Compound; Space group; Case; Theory; Remark; Result; lab value
Ir-Rh compound Ir2Rh; P4/mmm; (110)-oriented surface, d_slab = 7.6 Å; r²SCAN; -; average DOS within approximately ±0.2 eV of the Fermi level 1.517 states/eV per atom; -
Ba2YO3F; P4/nmm; -; BLYP; -; "polycrystalline shear modulus in the Voigt-Reuss-Hill approximation 33.22 GPa; E_VRH 86.83 GPa; second-order elastic constant C11 122.7 GPa; second-order elastic constant C12 48.78 GPa; second-order elastic constant C13 51.29 GPa"; -
ordered Ta0.625Nb0.375C; R-3m; -; BEEF-vdW; -; average DOS within approximately ±0.4 eV of the Fermi level 0.343 states/eV per atom; -
potassium palladium selenide (K2Pd3Se4); Fmmm; (110)-oriented surface, d_slab = 8.2 Å; r²SCAN; -; "average nearest-neighbor distance ⟨dNN⟩ 2.628 angstrom; distance between the top and bottom atomic planes of the slab 6.766 angstrom; separation of the closest pair of atoms 2.367 angstrom"; -
calcium nickel antimonide (CaNiSb2); P4/nmm; (100)-oriented surface, d_slab = 10.8 Å; r2SCAN+rVV10; -; surface energy σ 0.93 J/m2; -
Ga2AlBP4; P3m1; Se substituting for P (next to 1 Al and 3 Ga), 1 in 16; PBEsol; -; energy of substitution 0.57 eV; -
Ti2Mo3Si3; Ibam; (010) surface, 9.7 Å film; HSE06; -; average DOS within approximately ±0.2 eV of the Fermi level 0.414 states/eV per atom; -
SrGe2As2; R-3m; two-dimensional (2D) nanosheet, 2 layers thick; HSEsol; -; electron affinity 3.74 eV; -
Hf4SnGe; P4/mcc; -; optB88-vdW; -; average DOS within approximately ±0.4 eV of the Fermi level 0.453 states/eV per atom; -
U-Ir-Sn compound U2Ir2Sn; P4/mbm; (100)-oriented surface, d_slab = 3.8 Å; rVV10; doubtful; work function Φ 3.26 eV; -
Ta-Nb-W-Mo compound TaNbWMo3; P21/m; -; HSE06; doubtful: it includes the strain energy of another functional's geometry; ΔHf -0.11 eV/atom; -
calcium bismuth oxide (CaBi2O4); C2/m; -; HSE06; -; ΔHf -1.67 eV/atom; -
Sc-Co-In compound Sc3Co2In4; P-6; -; HISS; -; "average DOS within approximately ±0.4 eV of the Fermi level 0.242 states/eV per atom; spin polarization near the Fermi level 13.82 %; largest single-site spin moment (m_max) 1.401 μB"; -
La5YSb6; C2/m; (010) surface, 6.8 Å film; r2SCAN+SOC; -; work function Φ 3.48 eV; -
gold gallium telluride (AuGaTe2); I-42d; -; PBEsol; -; ΔHf -0.18 eV/atom; -
Cr-Pt compound CrPt2; Fmmm; -; r²SCAN; -; "a-axis length 3.882 angstrom; length of lattice vector b 3.890 angstrom; c-axis length 11.55 angstrom"; -
Cd4Zn3SeS6; C2; well-separated dopants; PBEsol; -; pair association energy (negative favors association) -0.017 eV; -
Au5Ag4In2; Pbam; neutral Au vacancy (next to 8 Ag and 4 Au), 44-atom cell, from the pure elements; r²SCAN; -; ΔEf 0.66 eV; -
V-Pd compound VPd; P4/mmm; (110)-oriented surface, d_slab = 5.6 Å; PBEsol; -; "average nearest-neighbor distance ⟨dNN⟩ 2.564 angstrom; distance between the top and bottom atomic planes of the slab 3.744 angstrom; separation of the closest pair of atoms 2.509 angstrom"; -
scandium germanide (ScGe3); Cmcm; neutral v_{Ge} (site 3 of 3), supercell size: 32 atoms; r²SCAN; -; "mean outward NN displacement Δr around the defect 0.049 angstrom; maximum change in position of a host atom 0.205 angstrom"; -
silver chromium oxide (Ag2CrO2); -; thin (10-10)-oriented layer, thickness ≈ 10 Å, Na substituted for the outermost Ag; PBEsol+DMFT; -; theoretical band-gap energy 0.00 eV; -
silver germanide (Ag8Ge); I4/mmm; -; r2SCAN+SOC; -; average DOS within approximately ±0.2 eV of the Fermi level 0.242 states/eV per atom; -
Ti-Al-Cu compound TiAl2Cu2; R-3m; -; MACE-MPA-0 (machine-learned potential); -; θD from the mean sound velocity 291.4 K; -
copper bismuth oxide (Cu6BiO8); Fm-3m; -; r²SCAN; -; a-axis length 9.278 angstrom; -
Pd-Ga-Sn compound PdGa3Sn; P21/m; -; r²SCAN; -; separation of the closest pair of atoms 2.516 angstrom; -
tetragonal Sr2CoWO6; -; -; HSE06; not the ground state; total magnetic moment per atom 0.30 μ_B/atom; -
La-Zn compound La8Zn; I4/mmm; (110)-oriented surface, d_slab = 22.6 Å; HSE06; doubtful: it includes the strain energy of another functional's geometry; surface energy σ 0.72 J/m2; -
zinc-blende HgSe; F-43m; -; r²SCAN; -; "a-axis length 6.183 angstrom; mass per unit volume 7.855 g/cm³; average nearest-neighbor distance ⟨dNN⟩ 2.677 angstrom; average nearest-neighbor distance around Hg (CN = 4) 2.677 angstrom"; a = 6.08 Å (zincblende), density 8.25 g/cm³ (300 K)
Ir-Pt-Cu-Al compound Ir2PtCuAl8; P422; neutral Pt_{Ir} (next to 8 Al and 2 Cu), supercell size: 24 atoms; PBEsol; -; average DOS within approximately ±0.4 eV of the Fermi level 0.421 states/eV per atom; -
Fr3MnO4; Imm2; -; r2SCAN+rVV10; -; largest single-site spin moment (m_max) 1.556 μB; -
La-Rh-In compound La4RhIn; C2/c; Al_{In}, site fraction 1/4; HSE06; -; average DOS within approximately ±0.4 eV of the Fermi level 0.792 states/eV per atom; -
PuB2C; R-3m; neutral C_{B}, 24-atom supercell, referenced to the pure elements; r²SCAN; doubtful: it includes the strain energy of another functional's geometry; ΔEf 0.69 eV; -